Calculated properties

hexagonal Sc<sub>2</sub>InO in P6<sub>3</sub>/mmc, partner: Mg(0001), face: (0 0 1) by r²SCAN+rVV10 => work of adhesion to Mg(0001) by r2SCAN+rVV10 2.63 J/m²
Ho4Pt9Al24 in P-1, partner: Mg(0001) by r²SCAN+rVV10 => work of adhesion to Mg(0001) by r2SCAN+rVV10 1.62 J/m², wetting ratio with Mg(0001) by r2SCAN+rVV10 1.14, energy of the interface with Mg(0001) by r2SCAN+rVV10 0.69 J/m²
hexagonal PaAl<sub>3</sub> in P6<sub>3</sub>/mmc, partner: Mg(0001) by r²SCAN+rVV10 => work of adhesion to Mg(0001) by r2SCAN+rVV10 1.93 J/m², wetting ratio with Mg(0001) by r2SCAN+rVV10 1.36, energy of the interface with Mg(0001) by r2SCAN+rVV10 0.42 J/m²
Y3Co2Te2 in P-3m1, partner: Mg(0001) by r²SCAN+rVV10 => work of adhesion to Mg(0001) by r2SCAN+rVV10 1.41 J/m²
Ba3LaN2Br in R3m, partner: Mg(0001) by r²SCAN+rVV10 => work of adhesion to Mg(0001) by r2SCAN+rVV10 1.33 J/m²
IrAl3 in P63/mmc, partner: Mg(0001) by r²SCAN+rVV10 => work of adhesion to Mg(0001) by r2SCAN+rVV10 1.76 J/m², wetting ratio with Mg(0001) by r2SCAN+rVV10 1.24, energy of the interface with Mg(0001) by r2SCAN+rVV10 0.67 J/m²
Ta4Ni2O in Fd-3m, partner: Mg(0001) by r²SCAN+rVV10 => work of adhesion to Mg(0001) by r2SCAN+rVV10 3.42 J/m²
hexagonal Ho<sub>3</sub>Pt<sub>2</sub>Al<sub>4</sub> in P-6, partner: Mg(0001) by r²SCAN+rVV10 => work of adhesion to Mg(0001) by r2SCAN+rVV10 1.99 J/m²
Gd3MgO in Pm-3m by r²SCAN+rVV10 => work of adhesion to Mg(0001) by r2SCAN+rVV10 1.63 J/m², wetting ratio with Mg(0001) by r2SCAN+rVV10 1.15
Hf6PtSb2 in P-62m, partner: Mg(0001) by r²SCAN+rVV10 => work of adhesion to Mg(0001) by r2SCAN+rVV10 2.27 J/m², wetting ratio with Mg(0001) by r2SCAN+rVV10 1.60
Zr2Ti2Cu2O in I4/mmm, partner: Mg(0001) by r²SCAN+rVV10 => work of adhesion to Mg(0001) by r2SCAN+rVV10 2.01 J/m², wetting ratio with Mg(0001) by r2SCAN+rVV10 1.42, energy of the interface with Mg(0001) by r2SCAN+rVV10 0.51 J/m²
YTaN2 in P63/mmc, partner: Mg(0001) by r²SCAN+rVV10 => work of adhesion to Mg(0001) by r2SCAN+rVV10 1.42 J/m², wetting ratio with Mg(0001) by r2SCAN+rVV10 1.00, energy of the interface with Mg(0001) by r2SCAN+rVV10 2.14 J/m²
Ta6CN2 in P-31m, partner: Mg(0001) by r²SCAN+rVV10 => work of adhesion to Mg(0001) by r2SCAN+rVV10 3.25 J/m²